We ran DFT-PBE on TlAgI2 (I4/mcm) and found that its formation energy is -0.4 eV atom⁻¹.

We ran DFT-PBEsol on monoclinic MoO$_{2}$ and found that its net magnetization is 0.0 μB/atom.

When orthorhombic lithium iron selenide LiFeSe$_{2}$ (Pna2$_{1}$, #33) is calculated with r2SCAN+rVV10, the formation energy is -0.8 eV atom⁻¹.

When Cs6AuSbPo (Imm2) is calculated with r2SCAN+rVV10, the atomic volume is 57 Å³ per atom.

We ran r2SCAN+rVV10 on BaLa2Ni2O7 (I4/mmm) and found that its calculated density is 7.07 g/cm^3, its energy relative to competing phases is 6 meV per atom, its energy of cohesion is 5.99 eV atom⁻¹ and its N(E$_{F}$) is 0.09 per eV per atom.

We ran DFT-PBE on Sr2ZrTiO6 (I4/m) (compare: mixture) and found that its E$_{g}$ (PBE) is 2.64 eV.

When tetragonal Na$_{15}$Y$_{3}$Cu$_{2}$ intermetallic (P4/mmm, #123) is calculated with DFT-r2SCAN, the formation energy is 0.0 eV atom⁻¹.

When CmPt (Pnma) is calculated with the Hubbard-I limit (on PBEsol, with multiplets scaled as the lanthanides' are), the valency of the f-element ion within the Hubbard-I approximation is 3 and the Hubbard-I charge-transfer energy Δ$_{CT}$ (filled bands → f shell) is 3.9 eV.